{"compound": "MgCd4S2Te3", "space_group": "R3m, #160", "method": "rSCAN", "calculated VBM–CBM gap [eV]": 0.51}
{"compound": "Mo3Rh5", "space_group": "Amm2, #38", "method": "LDA", "density of states within about 0.4 eV of the Fermi energy [states/eV per atom]": 0.800}